DFT (PBEsol) run on BaSr15 intermetallic (P4/mmm), neutral Sr vacancy (V_Sr) (site 6 of 7), 32-atom simulation cell, Sr-rich chemical potentials finished: defect formation energy = 1.06 eV